Simulation summary

rhombohedral neodymium oxide fluoride in R-3m, -4.5% biaxial (0001) strain at constant perpendicular cell length by CHGNet 0.3.0 (machine-learned potential) → energy relative to the unstrained cell 58.52 meV/atom, mean in-plane stress, positive in tension -16.11 GPa
ZrPtSe2Te2, 2D sheet, -1.5% in-plane biaxial strain by PET-OMAD-S (machine-learned potential) → energy relative to the unstrained cell 3.672 meV/atom, mean in-plane stress, positive in tension -1.026 N/m
rutile magnesium difluoride in P4_2/mnm, [100] axis strained uniaxially by -1.5% by SevenNet-0 (machine-learned potential) → energy relative to the unstrained cell 0.636 meV/atom, uniaxial stress, positive in tension -1.196 GPa
ScLuAl2O6 in P-3m1, +2.25% shear, axes [0001] and [1-100] by PET-OMat-S+D3(BJ) (machine-learned potential) → energy relative to the unstrained cell 2.362 meV/atom, shear stress 3.090 GPa
PbSn4Se5 in I4/mmm, (001)-plane biaxial strain: +1.2% by PBEsol → energy relative to the unstrained cell 3.428 meV/atom, mean in-plane stress, positive in tension 1.701 GPa
Ta2W3 in Fmmm, +2.4% biaxial (010) strain at constant perpendicular cell length by SevenNet-0 (machine-learned potential) → energy relative to the unstrained cell 29.44 meV/atom, mean in-plane stress, positive in tension 10.99 GPa
ReCrO4 in Immm, +2.25% [001] uniaxial strain, lateral dimensions fixed by MACE-MPA-0 (machine-learned potential) → energy relative to the unstrained cell 5.282 meV/atom, uniaxial stress, positive in tension 6.530 GPa
Ta3Mo in P4/mmm, -0.75% biaxial strain in the (001) plane by PET-OMAD-S (machine-learned potential) → energy relative to the unstrained cell 1.133 meV/atom, mean in-plane stress, positive in tension -1.407 GPa
zinc tin trioxide (ZnSnO3) in R3c, [0001] axis strained uniaxially by +1.5% by PBE → energy relative to the unstrained cell 1.354 meV/atom, uniaxial stress, positive in tension 2.688 GPa
ordered Ba1.5Sr0.5OI2 in Cm, [010] axis strained uniaxially by -3.6% by MACE-MPA-0 (machine-learned potential) → energy relative to the unstrained cell 5.720 meV/atom, uniaxial stress, positive in tension -1.362 GPa
ordered In0.25Ga0.75Te0.25Se0.75 in P3m1, (0001)-plane biaxial strain: -1.5% by PBE+D3(BJ) → energy relative to the unstrained cell 3.857 meV/atom, mean in-plane stress, positive in tension -1.498 GPa
CsSnBrI2 perovskite in P4/mmm, (001)-plane biaxial strain: -1.5% by r²SCAN (remark: doubtful) → energy relative to the unstrained cell 3.317 meV/atom
HfSnS4 in P3m1, +2% biaxial strain in the (0001) plane by PET-OMat-S+D3(BJ) (machine-learned potential) → energy relative to the unstrained cell 9.073 meV/atom, mean in-plane stress, positive in tension 3.120 GPa
cobalt dichloride (CoCl2), 2D sheet, uniaxial strain of +1% parallel to the shortest primitive vector by SevenNet-0 (machine-learned potential) → energy relative to the unstrained cell 0.406 meV/atom, uniaxial stress, positive in tension 0.360 N/m
ordered Hf0.5Zr0.5TaSi2 in Pmm2, (001)-plane biaxial strain: +1% by r²SCAN (remark: doubtful) → energy relative to the unstrained cell 2.188 meV/atom
PtNi3Si4 in Pm, +3% uniaxial strain along [010], other dimensions held by CHGNet 0.3.0 (machine-learned potential) → energy relative to the unstrained cell 5.551 meV/atom, uniaxial stress, positive in tension 4.684 GPa
RuNbO4 in Cmmm, +6.75% shear, axes [100] and [001] by MACE-MPA-0 (machine-learned potential) → energy relative to the unstrained cell 11.98 meV/atom, shear stress 4.859 GPa
ordered Mg0.5Zn0.5SiN2 in Pc, +3.6% shear, axes [010] and [001] by PBE+D4 (remark: doubtful: it includes the strain energy of another functional's geometry) → energy relative to the unstrained cell 4.635 meV/atom
LiAuI4 in P21/c, +1% biaxial strain in the (001) plane by PET-OMAD-S+D3(BJ) (machine-learned potential) → energy relative to the unstrained cell 0.671 meV/atom, mean in-plane stress, positive in tension 0.354 GPa
KSrHfBiO6 in F-43m, (001)-plane biaxial strain: +1.5% by PBEsol → energy relative to the unstrained cell 6.483 meV/atom, mean in-plane stress, positive in tension 4.961 GPa
ordered WS1.5Se0.5, 2D sheet, uniaxially strained in-plane by -1%, normal to a shortest lattice vector by PBEsol → energy relative to the unstrained cell 1.414 meV/atom, uniaxial stress, positive in tension -1.458 N/m
Y2Sc5N7 in R-3m, (0001)-plane biaxial strain: -2.25% by PET-OMAD-S (machine-learned potential) → energy relative to the unstrained cell 17.64 meV/atom, mean in-plane stress, positive in tension -10.82 GPa
Mg3SeTe2 in P3m1, +1% biaxial (0001) strain at constant perpendicular cell length by r2SCAN+D4 → energy relative to the unstrained cell 1.744 meV/atom, mean in-plane stress, positive in tension 0.934 GPa
ordered CdTe0.25S0.25Se0.5 in P3m1, (0001)-plane biaxial strain: -1.5% by PET-MAD-S 1.6 (machine-learned potential) → energy relative to the unstrained cell 3.240 meV/atom, mean in-plane stress, positive in tension -1.190 GPa